formula	symmetry	functional	remark	enthalpy of formation [eV/atom]
AlAg2Ba2	Immm, no. 71	rVV10	-	-0.28
Pt3Sr2Ge	R-3m, no. 166	hybrid DFT (HSE06)	-	-0.89
GaNiTa	I4mm, no. 107	hybrid DFT (HSE06)	-	-0.32
CaP2N4	Cc, no. 9	DFT (LDA)	doubtful: it includes the strain energy of another functional's geometry	-1.11
B2NAs	Pmn21, no. 31	MS2	doubtful: it includes the strain energy of another functional's geometry	0.00
SnGe4Si	P3m1	PET-OMAD-S (machine-learned potential)	-	0.05
MgCdO2	R3m	DFT (LDA)	doubtful: it includes the strain energy of another functional's geometry	-1.99
MgSr5Se5S	Cm, no. 8	PBEsol+D3(BJ)	doubtful: it includes the strain energy of another functional's geometry	-1.96
MoTiSi4	P4/mmm, no. 123	r²SCAN+SOC	-	-0.41
MgH2CdO2Cl2	P3m1, no. 156	hybrid DFT (HSE06)	-	-1.52
InScS2	R3m, no. 160	hybrid DFT (HSE06)	-	-1.44
ordered SnS0.25Se0.75	Pmmm, no. 47	PET-MAD-S 1.6 (machine-learned potential)	-	-0.41
Au2SrSiSSe3	P1, no. 1	DFT (r2SCAN)	-	-0.84
CdBaOSe	P63mc, no. 186	DFT-PBEsol	-	-1.69
Sn3Se4	Pbam, no. 55	optB88-vdW	doubtful: it includes the strain energy of another functional's geometry	-0.38
Mg2Sr2SiGe	P4mm, no. 99	hybrid DFT (HSE06)	-	-0.52